Computed values

Calculations on L12 Au3Pd in Pm-3m with DFT (PBE) (remark: doubtful) yield a density of electronic states g(E) within roughly 0.2 eV on either side of the Fermi level of 0.335 states/eV per atom.